Task: estimate the PW91 result for MgO(001) (17.0 Å thick).
Answer: electron affinity 1.6 eV
As measured, MgO (Fm-3m) has an electron affinity of 1 eV.

Task: estimate the DFT (LDA) result for a 2D form of Bi2TeSe2 [C2/m, #12] (2L).
Answer: electron affinity 5.1 eV

Q: What does PBE+D3(BJ) give for GaInO3(10-11) [R-3, #148] (8.6 Å thick)?
A: The electron affinity is 5.2 eV.

Task: estimate the revTPSS result for the (11-20) surface of ScGaMgO4 [R3m] (5.0 Å film).
Answer: electron affinity 2.5 eV

Q: What does rSCAN give for orthorhombic BaCl2(010) [Pnma, #62] (9.3 Å thick)?
A: The electron affinity is 1.3 eV.

Q: What does revPBE+D3(BJ) give for a 2D form of GaInSe2 [P-3m1, #164] (3L) (remark: doubtful)?
A: The electron affinity is 4.3 eV.

Q: What does LAK give for IrSbS(110) [Pmn21, #31] (12.1 Å thick)?
A: The electron affinity is 4.5 eV.

Q: What does DFT-r2SCAN give for a 2D form of CdCl2 [R-3m, #166] (5L)?
A: The electron affinity is 4.1 eV.

Q: What does r2SCAN+rVV10 give for Bi2O2Se(101) [I4/mmm, #139] (7.4 Å thick)?
A: The electron affinity is 2.8 eV.

Q: What does DFT-PBE give for the (11-20) surface of Al4PAs2Sb [R3m] (10.2 Å film)?
A: The electron affinity is 4.5 eV.

Q: What does rVV10 give for a 2D form of GeSb2Te4 [R3m, #160] (layer number N = 1) (remark: doubtful)?
A: The electron affinity is 4.4 eV.

Q: What does DFT-PBE give for hexagonal diamond Si(11-20) [P63/mmc, #194] (11.5 Å slab, dangling bonds saturated with H)?
A: The electron affinity is 3.5 eV.

Task: estimate the PBE0@PBE result for a thin film exposing the (11-20) face of KO3Br (film thickness ~12 Å).
Answer: electron affinity 1.6 eV

Task: estimate the LAK result for the (100) surface of rutile GeO2 [P42/mnm] (9.0 Å film).
Answer: electron affinity 6.2 eV

Task: estimate the DFT-r2SCAN result for w-BN(10-10) (6.6 Å thick).
Answer: electron affinity 1.0 eV
In the lab, BN (cubic, F-43m) shows an electron affinity of -0.3 eV.

Q: What does DFT-PBEsol give for BiNaO2(001) [C2/c, #15] (9.6 Å thick)?
A: The electron affinity is 2.7 eV.